{"compound": "indium-doped ZrO2 in the polar Pca2_1 phase, In on 6.25% of cation sites with compensating V_O on 1.56% of O sites", "system": "-2% biaxial strain relative to the polar phase's (001) plane, lowest-energy orientation for this phase, one Zr30In2O63 SQS cell", "method": "r2SCAN+rVV10", "effective coordination number of indium": 6.1, "mean bond length at In sites [Å]": 2.182, "effective coordination number of zirconium": 6.7, "mean bond length at Zr sites [Å]": 2.141, "effective coordination number of oxygen": 3.4, "mean bond length at O sites [Å]": 2.142}